Simulation summary

Formula; Symmetry; Functional; Electronic density of states near the Fermi level (within about 0.2 eV) [states/eV per atom]
CoOBr; Pmmn; LDA; 0.440